Calculated properties

r²SCAN predicts that CsCl-type RuAl(110) surface with an annealed, randomly deposited O coverage of 8.0 nm⁻² (sample-averaged (N = 2), 101 Å² surface area per cell) has a mean Al-O nearest-neighbour distance for bonds between added atoms and the substrate of 1.79 Å and a mean Ru-O nearest-neighbour distance for bonds between added atoms and the substrate of 2.09 Å. transition-state theory on rev-vdW-DF2//r²SCAN+rVV10 gives the reaction SiPh(OMe)3 → SiPh(OMe)2* + OMe* (SiPh(OMe)3 = trimethoxy(phenyl)silane) on pristine W(110) (1.13 nm² surface unit cell, gas-phase pressure of 10 Pa) (remark: this method missed its lab check on sticking probabilities; crowded by its periodic images; the product can fall back, so it assumes a further step that takes 1 s) a log10(r_net / s⁻¹) per site at 150 °C, competing reactions neglected of 3.0, a log10(r_net / s⁻¹) per site at 250 °C, competing reactions neglected of 2.3, a log10(r_net / s⁻¹) per site at 350 °C, competing reactions neglected of 1.9 and a log10(r_net / s⁻¹) per site at 450 °C, competing reactions neglected of 1.5.